## (331)-oriented Ba<sub>2</sub>PdAu surface (Fm-3m, no. 225)
DFT (r2SCAN) results
electron work function: 2.2 eV

## (211)-oriented CsCl-type YTl surface (Pm-3m, no. 221)
DFT (PBE) results
electron work function: 3.3 eV

## (110)-oriented CaPdBi surface (F-43m, no. 216)
r2SCAN+rVV10 results
electron work function: 3.7 eV

## BaAuBi (P63/mmc), (0001) surface
r2SCAN+rVV10 results
electron work function: 1.4 eV

## (211)-oriented Au<sub>2</sub>ZrGa surface (Fm-3m, no. 225)
DFT (r2SCAN) results
electron work function: 4.3 eV

## (100)-oriented YReB<sub>2</sub> surface (Pnma, no. 62)
r2SCAN+rVV10 results
electron work function: 2.8 eV

## CaPt3O4 (Pm-3n), (110) surface
r2SCAN+rVV10 results
electron work function: 4.5 eV

## CaHf2Pt2 (I4/mmm), (001) surface
DFT (r2SCAN) results
electron work function: 1.9 eV

## (0001)-oriented CaCuAs surface (P6<sub>3</sub>/mmc, no. 194)
r2SCAN+rVV10 results
electron work function: 2.0 eV

## (100)-oriented RhPdAs surface (Pnma, no. 62)
r2SCAN+rVV10 results
electron work function: 4.8 eV